DFT results

- InGaP2O8 [C2]: PBE0 Debye temperature from elastic constants 301.1 K
- HgBi2F8 [C2/m]: DFT (PBEsol) bulk modulus 36 GPa